Calculated properties

| formula | symmetry | case | theory | remark | result | experimental value |
|---|---|---|---|---|---|---|
| molybdenum sulfide selenide | No. 164 | Se-on-Mo antisite defect | DD-RSH-CAM | - | transition level above valence band (0/-1) 0.66 eV; transition level below conduction band (0/-1) 0.58 eV | - |
| NaZnPO4 | P21/c | F on O's site, site 4e at 0.42 0.17 0.07 | r²SCAN with HSE06 band edges | - | transition level above valence band (+1/-1) 3.97 eV; transition level below conduction band (+1/-1) 1.90 eV | - |
| alpha-germanium | - | substitutional Be | DD-RSH-CAM | further charges may be stable | transition level above valence band (0/-1) 0.01 eV; transition level below conduction band (0/-1) 0.68 eV; transition level above valence band (-1/-2) 0.05 eV; transition level below conduction band (-1/-2) 0.64 eV | Ge (Fd-3m): defect level above the valence band 0.06 eV (for Be, acceptor), defect level above the valence band 0.023 eV (for Be, acceptor), defect level above the valence band 24.5 meV, or 0.0245 eV (for Be, double acceptor, first level) |
| strontium thioaluminate | No. 70 | H at an interstitial site | r²SCAN with HSE06 band edges | - | transition level above valence band (+1/-1) 2.41 eV; transition level below conduction band (+1/-1) 2.40 eV | - |
| antiferrodistortive strontium titanium oxide | - | vacancy on the Ti sublattice | r²SCAN | sensitive to the host's soft mode; the perfect host can distort, which the reference lacks; the host may rearrange around v_Ti(0); v_Ti can rearrange into a lower defect | transition level above valence band (0/-4) 0.47 eV | - |
| rutile GeO2 | P42/mnm | O vacancy | PBE0 | - | transition level above valence band (+2/0) 3.02 eV | - |
| cesium sodium titanium oxide (CsNaTiO3) | No. 63 | Mg dopant on a Na site | r²SCAN with HSE06 band edges | further charges may be stable | transition level above valence band (+1/0) 4.18 eV; transition level below conduction band (+1/0) 0.98 eV | - |
| B1 yttrium mononitride | - | C dopant on a N site | r²SCAN with HSE06 band edges | - | transition level above valence band (0/-1) 0.75 eV; transition level below conduction band (0/-1) 0.34 eV | - |
| alpha-PbO | P4/nmm | La on Pb's site | r²SCAN+rVV10 with HSE06 band edges | further charges may be stable | transition level above valence band (+1/0) 1.87 eV; transition level below conduction band (+1/0) 0.02 eV | - |
| cubic Sc2O3 | Ia-3 | Al on Sc's site next to Mg on Sc's site | HSE06 | the host may rearrange around Al_Sc–Mg_Sc(+1) | transition level above valence band (+1/0) 0.61 eV; transition level below conduction band (+1/0) 5.08 eV | - |
| Ag2CdS3SeSn | No. 8 | H at an interstitial site | r²SCAN+rVV10 with HSE06 band edges | - | transition level above valence band (+1/0) 1.11 eV; transition level below conduction band (+1/0) 0.02 eV | - |
| topaz-type Al2F2GeO4 | - | vacancy on the F sublattice | DD-RSH-CAM | further charges may be stable | transition level above valence band (+1/0) 7.35 eV; transition level below conduction band (+1/0) 1.78 eV; transition level above valence band (0/-1) 7.59 eV; transition level below conduction band (0/-1) 1.54 eV | - |
| AlBCu2S4 | No. 82 | H at an interstitial site | r²SCAN with HSE06 band edges | - | transition level above valence band (+1/-1) 1.19 eV; transition level below conduction band (+1/-1) 1.81 eV | - |
| stibioclaudetite (AsO3Sb) | No. 14 | native O interstitial | r²SCAN+rVV10 with HSE06 band edges | - | transition level above valence band (+2/+1) 0.47 eV; transition level below conduction band (+2/+1) 4.03 eV; transition level above valence band (+1/0) 0.56 eV; transition level below conduction band (+1/0) 3.93 eV; transition level above valence band (0/-2) 2.80 eV; transition level below conduction band (0/-2) 1.69 eV | - |
| monoclinic zirconium oxide | No. 14 | Mg dopant on a Zr site adjacent to a Cl dopant on an O site | r²SCAN | - | transition level above valence band (-1/-2) 4.35 eV | - |
| CdCu2Se2SiTe2 | No. 42 | H at an interstitial site | HSE06 | - | transition level above valence band (+1/-1) 0.56 eV; transition level below conduction band (+1/-1) 0.62 eV | - |
| magnesium vanadium nitride (Mg2VN3) | No. 36 | S dopant on a N site, 8b (0.15, 0.18, 0.58) | HSE06 | further charges may be stable | transition level above valence band (+1/0) 1.97 eV; transition level below conduction band (+1/0) 1.09 eV | - |
| magnesium zinc oxide (Mg3ZnO4) | No. 123 | native O interstitial | HSE06 | further charges may be stable | transition level above valence band (0/-2) 3.68 eV; transition level below conduction band (0/-2) 0.84 eV | - |
| strontium niobium nitride (Sr2NbN3) | No. 15 | native Nb interstitial | DD-RSH-CAM | - | transition level above valence band (+5/+3) 1.40 eV; transition level below conduction band (+5/+3) 2.48 eV; transition level above valence band (+3/+2) 1.91 eV; transition level below conduction band (+3/+2) 1.97 eV; transition level above valence band (+2/+1) 2.16 eV; transition level below conduction band (+2/+1) 1.72 eV | - |
| MgBeSi2P4 | I-4 | Si on Be's site | HSE06 | further charges may be stable | transition level above valence band (+2/+1) 1.41 eV; transition level below conduction band (+2/+1) 0.56 eV; transition level above valence band (+1/0) 1.82 eV; transition level below conduction band (+1/0) 0.16 eV | - |
| Ag2HgSnSe4 | Pmn21 | Sn on Hg's site | r²SCAN+rVV10 with HSE06 band edges | further charges may be stable | transition level above valence band (+2/+1) 0.33 eV; transition level below conduction band (+2/+1) 0.10 eV | - |
| HZO | No. 7 | Y dopant on a Hf site adjacent to a Sr dopant on a Hf site, atomically ordered alloy | PBE0 | - | transition level above valence band (0/-1) 1.24 eV; transition level above valence band (-1/-3) 1.84 eV | - |
| indium aluminum nitride (InAlN2) | No. 33 | vacancy on the N sublattice, crystallographic site 4a located at 0.1, 0.15, 0.41 | DD-RSH-CAM | - | transition level above valence band (+3/+2) 0.99 eV; transition level below conduction band (+3/+2) 2.19 eV; transition level above valence band (+2/+1) 1.02 eV; transition level below conduction band (+2/+1) 2.16 eV; transition level above valence band (+1/0) 3.15 eV; transition level below conduction band (+1/0) 0.03 eV | - |
| KTP-type rubidium titanyl phosphate | - | F dopant on an O site, crystallographic site 4a located at 0.22, 0.55, 0.68 | HSE06 | - | transition level above valence band (+1/0) 3.95 eV; transition level below conduction band (+1/0) 0.84 eV | - |